First-principles data

GGA-PBE run on SnSi2 in P6/mmm, no. 191 finished: mean atomic volume = 20.5 Å³/atom
DFT-LDA run on Zr2Nb4C3N3 in P3m1, no. 156 finished: calculated band gap Eg = 0.00 eV
GGA-PBE run on TaNbC2 in P-6m2, no. 187, under a pressure of 5 GPa, starting symmetry P3m1 finished: mean atomic volume = 12.9 Å³/atom
GGA-PBEsol run on Sn3SiC4 in P-43m, no. 215 (remark: doubtful: the k-points may have missed a band edge, or a crossing of bands) finished: conduction-band effective mass = 0.72 mₑ
DFT-LDA run on Ba2ZrTiO6 in P4/mmm, no. 123 (remark: without LO-TO splitting) finished: maximum zone-center phonon frequency (no LO-TO splitting) = 727 1/cm
PET-OMat-S (machine-learned potential) run on NaGaSe2 in I4/mcm, no. 140 finished: mean atomic volume = 24.0 Å³/atom
PBE0@PBE run on K2SeO in P6_3mc, no. 186, -1.6% [0001] uniaxial strain finished: calculated Eg (direct) = 3.006 eV
GGA-PBEsol run on Fe4CoPt5 in P4/mmm, no. 123, -0.75% [100] uniaxial strain finished: mean atomic volume = 13.3 Å³/atom